First-principles data

| formula | case | functional | remark | lowest unoccupied level of the slab (after the step, with any gaseous product gone, relative to vacuum) [eV] |
|---|---|---|---|---|
| Si(100)-(2×1) with one Si–NH2 and one Si–H on every dimer (same-side NH2 ordering along the row) | reaction N-H* + AlMe2(OiPr) → N-AlMe(OiPr)* + CH4 (first ligand exchange), simulation cell of area 1.18 nm² | HSE06-D3(BJ)//r2SCAN+rVV10 | its k-points omit Γ, so the gap may be too wide | -2.42 |